Simulation summary

| compound | symmetry | system | theory | remark | result |
|---|---|---|---|---|---|
| TaC | Fm-3m | unsupported nanowire of diameter 0.44 nm with its axis along [100], made, 6 atoms/cell, cell formula Ta<sub>3</sub>C<sub>3</sub>, 300 K, I ∥ wire axis | PBEsol on rescaled r2SCAN geometries | not checked against measurements; very sensitive to the Fermi level | ballistic-limit conductance (chemical potential shift Δμ = -0.2 eV) 1.00 G₀; ballistic-limit conductance (chemical potential shift Δμ = -0.1 eV) 1.00 G₀; ballistic-limit conductance (chemical potential shift Δμ = +0.1 eV) 1.94 G₀; ballistic-limit conductance (chemical potential shift Δμ = +0.2 eV) 2.66 G₀ |
| amorphous indium gallium zinc oxide with an atomic ratio of In:Ga:Zn = 1:3:6 | - | Zn atom (neighbours O at 1.92, 2.09 and 2.15 Å; H at 1.62 Å; nearest metal Ga at 2.85 Å; 1.62 Å from the defect) at an O vacancy holding one H (charge -1; as H on metal; the missing O was bonded to 3 In and 1 Zn; nearest metals In at 2.1 Å, Zn at 2.3 Å, In at 2.4 Å, In at 2.4 Å and In at 3.1 Å) | HSE06 on r2SCAN geometries | such values missed their lab check; a learned potential made the glass; it may ionize in a larger cell; metals trap two of the electrons, and in HSE06 such forms are almost never as stable as charge +1 | ⁶⁷Zn C_Q 43.9 MHz; η (EFG) 0.74 |
| bixbyite In<sub>2</sub>O<sub>3</sub> | - | defect pair of an aluminum-on-indium substitution and a hafnium-on-indium substitution, net charge +1, on 6-fold In (In–O distance 2.18 Å) and 6-fold In (In–O distances 2.13 to 2.23 Å) sites | r2SCAN | such values missed their lab check | initial-state O 1s BE shift vs. pristine bulk (one atom at 3.0 Å from the defect center, lower-valued of 2 distinct environments there) 0.10 eV; initial-state O 1s core-level binding energy shift relative to the pristine crystal for an atom 3.0 Å from the defect center (higher value of 2 inequivalent site types at that distance) 0.39 eV; initial-state O 1s BE shift vs. pristine bulk (one atom, 3.6 Å from defect center) 0.42 eV; initial-state chemical shift of the O 1s binding energy with respect to the defect-free host, averaged over 2 atoms located 3.7 Å from the center of the defect 0.43 eV; initial-state O 1s BE shift vs. pristine bulk (one atom at 3.8 Å from the defect center, lower-valued of 2 distinct environments there) 0.03 eV; initial-state O 1s core-level binding energy shift relative to the pristine crystal for an atom 3.8 Å from the defect center (higher value of 2 inequivalent site types at that distance) 0.35 eV |
| the reaction CH3OH* → CH2OH* + H* on Mo(321) precovered with 9.0 CO per nm² | - | 1.11 nm² cell | rev-vdW-DF2 | this method missed its lab check on clean surfaces' barriers; the layer rearranges into a higher form than its reference, and a lower one may exist; the layer has a lower arrangement that the search missed; the search may have missed a lower arrangement of the layer | reverse activation barrier from the separately adsorbed products 0.98 eV |
| the reaction CH3CH2OH* → CH3CH2O* + H* on Rh(111) precovered with 1.9 acac per nm² | - | 1.57 nm² cell, acac: acetylacetonate | r2SCAN+rVV10//rev-vdW-DF2 | the same calculation in rev-vdW-DF2 missed its lab check on clean surfaces' barriers; the barrier may be too high, as the path starts above the reactants' lowest state; the slab's lower magnetic state isn't used; the clean surface's cell may differ in width | difference in gas-referenced transition-state energy between the covered and clean surfaces (covered − clean) 0.04 eV |
| InN (P63mc) with Ge on 2.78% of the In sites (8.9×10²⁰ cm⁻³) | - | periodic array of neutral dopants, at the undoped r2SCAN lattice, no spin-orbit coupling | r2SCAN | the same calculation in HSE06 missed its lab check | c-axis electron conductivity mass of the pristine host under equivalent rigid-band n-type doping 0.402 m_e; rigid-band optical mass m*<sub>opt</sub> perpendicular to c of the undoped crystal at matched electron density 0.440 m_e |
| Co | Fm-3m | (5 -1 1) free surface, miscut from (100), without reconstruction | RPBE on rescaled PBEsol geometries | not checked against measurements | work function Φ 4.2 eV |
| OH-terminated amorphous HfO<sub>2</sub> (6.7 OH nm⁻²) | - | surface O atom (bonded to Hf, and to Hf of the adsorbate; level with the adsorbate-free surface's top heavy atom) beside the adsorbed product of the step O-Hf(NMe2)3* + H2O → O-Hf(NMe2)2(OH)* + HNMe2 (earlier: Hf(NMe2)4 binds at O-H and loses NMe2 as HNMe2), adsorbed at a surface density of 0.84 × 10¹⁴ per cm² | r2SCAN ΔSCF on r2SCAN+rVV10 geometries | its lab check passed, but had no case like this; one small patch, and a learned potential made the glass; the product may have lower forms | BE(O 1s) relative to E<sub>vac</sub> of the surface prior to adsorption (single-line experimental calibration) 534.45 eV; ΔBE(O 1s) vs. the substrate peak 0.10 eV; O 1s CLS in the initial-state approximation, relative to the substrate peak -0.11 eV; final-state relaxation term in BE(O 1s) − BE(substrate O 1s) 0.21 eV |
| amorphous ternary oxide containing indium and zinc in a mole ratio of 1 to 5 | - | In atom (with a share of the trapped electrons; neighbours O at 2.09, 2.15, 2.22 and 2.27 Å; nearest metal Zn at 2.61 Å; 2.78 Å from the defect) at interstitial H (charge -1; as a hydroxyl; nearest metals Zn at 2.3 Å, Zn at 2.5 Å, Zn at 2.5 Å, Zn at 2.5 Å and In at 2.8 Å) | LAK ΔSCF on r2SCAN geometries | not checked against measurements; a learned potential made the glass; it may ionize in a larger cell; metals trap two of the electrons, and in HSE06 such forms are almost never as stable as charge +1; includes a lasting rearrangement of the glass; without the cell's charged background, about 0.2 eV higher per unit of positive charge | In 3d core-level binding energy shift relative to the In average in the defect-free film -0.81 eV |
| amorphous In-Ga oxide (In:Ga = 1:2) | - | O atom (bonded to 1 In and 2 Ga; 2.79 Å from the defect) at an O vacancy (charge +2; the missing O was bonded to 3 Ga; nearest metals Ga at 2.0 Å, Ga at 2.1 Å, Ga at 2.2 Å, In at 3.2 Å and Ga at 3.7 Å) | LAK on r2SCAN geometries | such values missed their lab check; a learned potential made the glass; includes a lasting rearrangement of the glass | oxygen-17 quadrupolar coupling C_Q 4.11 MHz |
| wurtzite CdSe (P6₃mc) in which Al replaces 6.25% of the Cd atoms, a dopant density of 1.1×10²¹ cm⁻³ | - | ordered neutral dopants, r2SCAN+rVV10 lattice parameters of the pristine host, spin-orbit coupling neglected | r2SCAN | the same calculation in HSE06 missed its lab check | Burstein–Moss shift of the undoped host at the same electron concentration in the rigid-band approximation 1.556 eV; electron optical mass (pristine host, rigid-band model, same carrier concentration) 0.470 m_e; unscreened plasma frequency ħω_p (rigid-band model of the undoped host, same electron density) 1.80 eV |
| diamond cubic Si | Fd-3m | Pt on Si's site next to S on Si's site, net spin 0 μB at charge +2 and 1 μB at charge +1 | HSE06 | such values missed their lab check | emission bandwidth at 0 K for electron capture by a center of charge +2 0.12 eV; emission FWHM at 0 K for hole capture in charge state +1 0.12 eV |
| hydroxylated (0001) surface of α-Al<sub>2</sub>O<sub>3</sub> at a bridging OH coverage of 15.3 nm⁻² | - | gain peak (mostly the O-H stretch of hydrogen-bonded OH bonded to two Al and Ti) in the infrared difference spectrum (after less before, reacting groups only, field normal to the surface, 20 cm-1 line width) of the step O-SiMe3* + TiCl4 → O-TiCl3* + SiMe3Cl (earlier: SiMe3(NMe2) binds at O-H and loses NMe2 as HNMe2), in-plane cell area of 1.4 nm² | r2SCAN+rVV10 | not checked against measurements; the product may have lower forms | per-cell gain in infrared absorption intensity, given as that of one equally tall line 3.7 km/mol |
| Zn_Ru in a-Ru<sub>70</sub>Ta<sub>30</sub> | - | sample mean, one value per site | PBEsol on r2SCAN geometries | not checked against measurements; a learned potential made the glass; sites were chosen for an easy hop of the host's atom | vacancy binding energy, E<sub>b</sub>, with a neighbouring Ru vacancy (positive if attractive) 0.22 eV; vacancy exchange barrier with a neighboring Ru vacancy 0.17 eV |
| GeCl<sub>2</sub>(OCH<sub>3</sub>)<sub>2</sub> + CH<sub>3</sub>OH → GeCl(OCH<sub>3</sub>)<sub>3</sub> + HCl (gas-phase protonolysis) | - | - | CCSD(T)//ωB97X-D3(BJ) | - | Δ<sub>r</sub>H(298 K) 17.7 kJ/mol |
| amorphous ternary oxide containing indium and zinc in a mole ratio of 1 to 1 | - | O atom (neighbours Zn at 1.99 Å (which has 4 O), Zn at 1.99 Å (4 O), In at 2.16 Å (5 O), In at 2.17 Å (6 O)), quenched structure 6, no defects, broadening of 1 eV, energy axis shifted so the ZnO peak matches experiment | LAK with a full core hole on r2SCAN geometries | such values missed their lab check; a learned potential made the glass | O K-edge onset energy (σ = 0.25 Mb) 531.75 eV; O K-edge absorption centroid position in the 528–548 eV window 538.54 eV; photon energy of the 1st of 3 absorption maxima at the oxygen K edge 533.9 eV; O K-edge absorption peak energy (2nd of 3 peaks) 537.8 eV; energy position of peak 3 of 3 in the O K-edge absorption spectrum 540.8 eV |
| Ru(acac)3* → Ru(acac)2* + acac* on O-precovered Ru(10-15) (5.9 O/nm²) | - | 1.69 nm² cell, acac: acetylacetonate | harmonic transition-state theory on r2SCAN+rVV10//rev-vdW-DF2 | the same calculation in rev-vdW-DF2 missed its lab check on clean surfaces' barriers; the layer rearranges into a higher form than its reference, and a lower one may exist; the search may have missed a lower arrangement of the layer; may be too fast, as any rise to the separated fragments isn't counted | log10 of the forward rate coefficient in s⁻¹ at 200 °C 5.6; log10 of the forward rate coefficient in s⁻¹ at 300 °C 6.9; log10 of the forward rate coefficient in s⁻¹ at 400 °C 7.9; log10 of the reactive sticking coefficient at 300 °C, neglecting site blocking by the layer 0.0 |
| InGaZnO<sub>4</sub> | P2/m | manganese-on-gallium substitution, Ga and Zn ordered in rows, charge -1, spin 5/2, about Cs symmetry, nucleus: Ga with 5 O at 1.84 to 2.22 Å, 3.33 Å from the atom with the most spin, mean of 2 alike | HSE06 | - | spin density integrated over the atom's Voronoi cell 0.005 electrons; N<sub>s</sub>↑ − N<sub>s</sub>↓ in the atom's PAW sphere 0.002 electrons; l = 1 component of the spin population in the atom's PAW sphere 0.002 electrons; integrated d spin density inside the atomic PAW sphere 0.001 electrons |
| IrSi | Pnma | cleavage on the (010) plane, MnP-type structure, axes b < a < c, cut between atomic planes 1.63 Å apart, with Ir and Si outermost on both sides | RPBE on rescaled r2SCAN geometries | not checked against measurements; may be of another magnetic state | relaxed work of separation W<sub>sep</sub> in the 1×1 surface cell (both surfaces combined) 3.40 J m⁻²; unrelaxed work of separation (both surfaces combined) 3.87 J m⁻²; ideal cleavage strength (rigid separation, estimated at the opening where the r2SCAN stress peaks) 26.5 GPa |
| gas-phase dissociation Hf(NMe2)3(SMe)⁺ → Hf(NMe2)3 + SMe⁺ (rearranged) | - | - | ωB97M-V//ωB97X-D3(BJ) | not checked against measurements | reaction energy for dissociation at 0 K 4.75 eV |
| diamond (C) | - | tungsten on a lattice site, charge -1, spin 1/2, about D2d symmetry, nucleus: C with 4 C at 1.52 to 1.54 Å, 5.06 Å from the atom with the most spin, mean of 4 alike | HSE06 | - | isotropic ¹³C hyperfine coupling constant 3.37 MHz; ¹³C anisotropic hyperfine parameter b (A∥ = a + 2b) 0.15 MHz; spin density integrated over the atom's Voronoi cell 0.002 electrons |
| aqueous equilibrium [Ce(H2O)9]⁴⁺ + C2H6O7P2²⁻ ⇌ [Ce(C2H6O7P2)(H2O)7]²⁺ + 2 H2O | - | ligand, in any protonation state: 1-hydroxyethane-1,1-diphosphonate | PBE0-D3(BJ)/SMD//B3LYP-D4 with 12 explicit outer waters | the same calculation in ωB97M-V/SMD missed its lab check; the method's mean absolute error on like measurements is 3.3 log units | decadic logarithm of the complexation constant at 25 °C 15.1 |
| H-decorated V_S near the interface of h-BN on 1L MoS<sub>2</sub> | - | at a depth of 1.5 Å in single-layer MoS<sub>2</sub> from interface 1 | TASK | one site in one model; includes a wider rearrangement of the stack; the same calculation in HSE06 missed its lab check | (+1/0) charge transition level above the VBM of monolayer MoS<sub>2</sub> 0.59 eV; (0/-1) charge transition level above the VBM of monolayer MoS<sub>2</sub> 1.28 eV |
| the reaction (CH3)3CNH2* → CH3C(CH2)(CH3)NH2* + H* on Ir(111) precovered with 1.9 hfac per nm² | - | 1.61 nm² cell, hfac: hexafluoroacetylacetonate | rev-vdW-DF2 | this method missed its lab check on clean surfaces' barriers; the clean surface's cell may differ in width | difference in gas-referenced transition-state energy between the covered and clean surfaces (covered − clean) -0.41 eV |